Calculated properties

Formula; Space group; System; Functional; Calculated band-gap energy [eV]
rhombohedral Sc₂Ge₃Se₆; R3m; -; DFT (LDA); 0.00
HP3-SiS₂; -; -; r²SCAN0; 4.75
hexagonal ZrVS₄; P6̄m2; on the lattice of ZrMoS4; HSE03; 0.00
rhombohedral ordered InP₀.₅Sb₀.₅; R3m; -; SCAN; 0.00